cristobalite-like GeSe$_2$ [I-42d, no. 122], O$_\text{Se}$ center, chemical potentials referenced to the elemental phases | rev-vdW-DF2 with HSE06 band edges (remark: not checked against measurements) | defect formation enthalpy with the Fermi energy at midgap: -1.63 eV | preferred defect charge q with the electron chemical potential at mid-gap: 0.00 e
amorphous InGaZnO4 (cooled at 3 K/ps), Ga atom (bonded to 4 O at 1.79 to 1.87 Å), defect-free, quenched sample 5 | LAK on r²SCAN geometries (remark: such values missed their lab check; a learned potential made the glass) | C_Q (e²qQ/h) of ⁷¹Ga: 21.5 MHz
gas-phase dissociation IrCp(PF3)⁻ → IrCp⁻ + PF3 | ωB97M-V//ωB97X-D3(BJ) (remark: not checked against measurements) | reaction energy for dissociation at 0 K: 3.43 eV
the first intermediate in the aqueous cleavage of the Si-O bond of Si(OSiH3)2F-OSiH3 (a cluster model of SiO2) by HF with HCl, 3 further explicit waters, etchant at 1 mol/L, its parts already together, associative path; at this point: adduct | ωB97M-V/SMD//B3LYP-D4 | Wiberg bond order between the central Si and the leaving O: 0.71 | IAO charge on the central Si atom: 1.94 e | leaving O atom charge (IAO): -1.01 e
hydrogen-passivated (2×1) reconstruction of the germanium (001) surface, outside the reaction site, reaction GeH3* + H* → GeH2* + H2(g) (elimination from an adsorbed fragment; the group's H leaves with the other site's H) at the two atoms of one dimer (Ge-GeH3 and Ge-H), periodic surface cell, 2.56 nm² | transition-state theory on r²SCAN+rVV10 (remark: not checked against measurements; a lower path may exist; may be too high, as the path was followed without spin) | log10 k (k in s⁻¹) at 300 °C: -4.0 | log10 k (k in s⁻¹) at 400 °C: -1.3 | log10 k (k in s⁻¹) at 500 °C: 0.8
hydroxylated β-Ga2O3(010), with 5.8 terminal OH and 5.8 bridging OH per nm², reaction O-H* + ZnMe2 → O-ZnMe* + CH4 (first ligand exchange), 1.37 nm² cell | HSE06-D3(BJ)//r²SCAN+rVV10 (remark: not checked against measurements) | reactant adsorption energy (negative if bound): -0.74 eV | reaction energy from separated reactants to separated products: -1.95 eV | energy of the adsorbed products relative to the separated reactants, before desorption: -2.10 eV | energy needed to release the adsorbed product into the gas phase: 0.15 eV
Bi single atom on pristine GaS monolayer, free-standing | HSE06+rVV10 on r²SCAN+rVV10 geometries (remark: the same calculation in r2SCAN+rVV10 missed its lab check) | maximum binding energy over all sites, relative to the free atom (positive = bound): 0.24 eV | transition-state energy relative to the isolated atom, for passage through the sheet: 2.95 eV
one W atom on free-standing pristine monolayer h-BN, at 6% biaxial tension, where it lands, in a periodic sheet of 72 atoms | HSE06+rVV10 on r²SCAN+rVV10 geometries | HOMO energy referenced to vacuum at the atom-bearing face: -4.34 eV | E$_{LUMO}$ vs. vacuum level on the side with the atom: -2.37 eV
amorphous In-Ga-Zn oxide (In:Ga:Zn = 4:1:1), Ga atom (bonded to 5 O; 3.96 Å from the defect) at an O vacancy (charge +2; the missing O was bonded to 2 In and 2 Zn; nearest metals In at 2.0 Å, Zn at 2.4 Å, In at 2.7 Å, Zn at 2.8 Å and In at 3.4 Å) | r²SCAN (remark: not checked against measurements; a learned potential made the glass; includes a lasting rearrangement of the glass; without the cell's charged background, about 0.2 eV higher per unit of positive charge; with the core hole its sign may differ) | initial-state Ga 1s core-level shift (CLS) from the mean Ga binding energy in the defect-free film: 0.09 eV | ΔE$_B$(Ga 1s, initial state) with respect to the same site in the defect-free cell: 0.01 eV
solution-phase reaction H$_2$O$_2$ + [Sn(HO$_2$)$_2$(OH)$_4$]²⁻ → H$_2$O + [Sn(HO$_2$)$_3$(OH)$_3$]²⁻ (solvent: water), ligand, in any protonation state: peroxide | ωB97M-V/C-PCM//B3LYP-D4 with no outer waters (remark: not checked against measurements, and ωB97M-V/SMD's mean absolute error on binding constants is 8.1 log units) | common logarithm of the reaction equilibrium constant at 25 °C: 1.4
amorphous In-Zn mixed oxide with a molar In-to-Zn ratio of 2:1, O atom (bonded to 2 In and 1 Zn; 2.68 Å from the defect) at an O vacancy holding one H (charge +1; as H on metal; the missing O was bonded to 3 In and 1 Zn; nearest metals Zn at 2.2 Å, In at 2.2 Å, In at 2.3 Å, In at 2.3 Å and Zn at 3.4 Å) | HSE06 on r²SCAN geometries (remark: such values missed their lab check; a learned potential made the glass) | C_Q(¹⁷O): 4.35 MHz
amorphous In-Ga oxide (In:Ga = 3:1), O atom (neighbours In at 2.14 Å (which has 5 O), In at 2.18 Å (6 O), In at 2.29 Å (4 O), In at 2.34 Å (6 O); 2.76 Å from the defect) at an O vacancy (charge 0; the missing O was bonded to 3 In; nearest metals In at 1.7 Å, In at 2.0 Å, In at 2.1 Å, In at 3.7 Å and In at 3.7 Å) | r²SCAN with a full core hole (remark: such values missed their lab check; a learned potential made the glass; the structure isn't a minimum in HSE06; it may ionize in a larger cell) | O K-edge NEXAFS onset shift referenced to the same atom without the defect: -0.09 eV | ΔE$_{centroid}$ (O K-edge XAS, relative to the same atom without the defect): -0.08 eV
loss of one H atom from surface-bound Ru(CH$_3$CH(CH$_2$)CH$_3$)F$_4$ yielding Ru(CH$_3$C(CH$_2$)CH$_3$)F$_4$ and H adsorbates on aluminum-terminated RuAl(100) | rev-vdW-DF2 (remark: this method missed its lab check) | transition-state energy relative to the adsorbed reactant: 1.99 eV
hcp Ru (10-10) facet carrying one O adatom per cell, slab cut with the second layer 0.78 Å beneath the top one, 92 Å² in-plane cell | r²SCAN (remark: not checked against measurements) | share of surface-reflected electrons that conserve k∥: 0.73 | fraction of electron reflection that is interband: 0.56
monoclinic HfO$_2$, Sr$_\text{Hf}$ center, spin state with total moment 1 μB for defect charge -1 and 0 μB for defect charge -2 | r²SCAN (remark: one charge is never the lowest (negative U); the host also self-traps holes; such energies were too low in their lab check) | E$_{opt}$ (vertical), hole photoionization to the valence band from charge -1: 1.85 eV
process e⁻ + Ir(CO)$_3$ → Ir(CO)$_2$⁻ + CO (DEA, gas phase) | B2GP-PLYP-D3(BJ)//ωB97X-D3(BJ) (remark: not checked against measurements) | thermochemical onset at 0 K: -0.85 eV
OsAl [Pm-3m, no. 221], Os$_\text{i}$ center | r²SCAN (remark: not checked against measurements; uses lower magnetic states in which it wasn't relaxed) | effective formation energy at 300 °C and exact stoichiometry: 6.28 eV
CH$_2$CO/Mo(111) | rev-vdW-DF2 (remark: this method missed its lab check on binding energies) | harmonic Gibbs free energy of adsorption at 10 Pa and 200 °C: -1.35 eV | harmonic Gibbs free energy of adsorption at 10 Pa and 300 °C: -1.09 eV | harmonic Gibbs free energy of adsorption at 10 Pa and 400 °C: -0.82 eV
Cu$_2$O(100) model of Cu native oxide with 5.6 bridging OH nm⁻² compared with amorphous SiO$_2$ with 4.1 OH nm⁻², initial uptake of tricarbonyl(trimethylenemethane)ruthenium after the inhibitor butanethiol (100 Pa; a full layer wherever it stays), precursor supplied at 10 Pa | transition-state theory on rev-vdW-DF2//r²SCAN+rVV10 (no better than guessing on published processes) (remark: this method missed its lab check on sticking probabilities; first steps on ideal surfaces, not a film's selectivity; one patch of a glass that a learned potential made; the reference surface relaxed to a lower form; the slab has a lower form; this approach missed its lab check on selectivity; uptake on oxidised Cu may be too low) | decimal log of the ratio of uptake rates on oxidized Cu and on SiO$_2$ at 150 °C: -70.5
the reaction RhCl2* → RhCl* + Cl* on Rh(111) precovered with 9.9 O per nm², 1.01 nm² cell | harmonic transition-state theory on RPBE//rev-vdW-DF2 (remark: the layer rearranges into a higher form than its reference, and a lower one may exist; the barrier may be too high, as the path starts above the reactants' lowest state; the search may have missed a lower arrangement of the layer; no saddle, and the path may rise further) | 200 °C forward rate constant, log10(k/s⁻¹): 9.4 | 300 °C forward rate constant, log10(k/s⁻¹): 10.2 | 400 °C forward rate constant, log10(k/s⁻¹): 10.7 | log10 of the reverse reaction rate per site in s⁻¹ at unit coverages and 300 °C: 13.1
the gas-phase dissociative electron attachment e⁻ + Rh(acac)(C4H6) → Rh(C4H6)⁻ + acac, acac: acetylacetonato, ligand: butadiene | r²SCAN-D4//ωB97X-D3(BJ) (remark: not checked against measurements; a ground state's spin is unsure) | thermochemical onset at 0 K: 4.03 eV
the aqueous cleavage of the Si-N bond of SiH(NH2)2-NHSiH3 (a cluster model of hydrogen-rich nitride or polysilazane) by water (helped by H3PO4), 3 further explicit waters, etchant at 1 mol/L, associative path | ωB97M-V/C-PCM//B3LYP-D4 (remark: this method missed its lab check) | ΔG of the reactant complex vs. separated reactants (25 °C): 10.9 kJ mol⁻¹ | Gibbs free energy of the first transition state (Si-O bond formation) relative to the separated reactants at 25 °C: 11.3 kJ mol⁻¹ | ΔG of the first intermediate (adduct) vs. separated reactants at 25 °C: -13.2 kJ mol⁻¹ | Gibbs free energy change from the isolated reactants to the second transition state (involving 2 H transfers) at 25 °C: 5.4 kJ mol⁻¹ | G(INT2, adduct) − G(separated reactants) at 25 °C: -59.1 kJ mol⁻¹ | relative Gibbs energy of the third transition state (Si-O bond formation, 25 °C, separated reactants = 0): -16.6 kJ mol⁻¹
gaseous pyridine, N atom (bonded to 2 C), isolated molecule | RPBE ΔSCF on r²SCAN+rVV10 geometries | N 1s binding energy (referenced to the vacuum level, calibrated to one measured line): 404.48 eV | N 1s CLS relative to N coordinated to 3 H in an isolated NH$_3$ molecule: -1.04 eV
La_Zr in the TiN(001)/m-ZrO$_2$(010)/TiN(001) stack with 5.5 excess O per nm², in m-ZrO$_2$, 8.5 Å from the outermost atomic plane of the electrode at interface 1, coordinated by 7 O, 9.2×10¹³ cm⁻² | HSE (remark: one site in one model) | charge state at the electrode Fermi level: -1 e | number of electrons the electrode gains from the defect, from Bader analysis: -0.35 | shortest interatomic distance from the La atom to a bonded neighbor, O: 2.25 Å | charge state of the La atom by Bader charge partitioning: 2.18 e